First-principles data

compound	symmetry	case	functional	germanium-73 quadrupole coupling constant (QCC) [MHz]	integrated spin magnetization in the atom's Voronoi volume [electrons]
rutile germanium dioxide	P4₂/mnm	Fe_Ge, charge +1, spin 3/2, about D2h symmetry, nucleus: Ge with 6 O at 1.86 to 1.90 Å, 2.89 Å from the atom with the most spin, mean of 2 alike	DD-PBE0 on HSE06 geometries	14.2	0.007